Simulation summary

Q: What does r²SCAN give for AsLiO3 (#70)?
A: The E_f is -1.67 eV atom⁻¹.

Q: What does r²SCAN give for MnPd2 (Immm)?
A: The largest local moment is 4.12 Bohr magnetons, the saturation magnetisation μ_0M_s is 0.00 T, the magnitude of the spin polarisation P at the Fermi energy is 0.0 % and the energy change from FM to the most stable non-FM ordering is -121.6 meV per magnetic atom.
Experiment gives MnPd2 (orthorhombic, Pnma) an ordered moment of 4 μB (powder, for Mn, sample with 32 at% Mn, neutron diffraction).